1. zinc-blende ZnSe [F-43m], interstitial Pd: DD-RSH-CAM shortest Pd–Zn separation, defect charge +1 2.63 angstrom, shortest Pd–Zn separation, defect charge 0 2.48 angstrom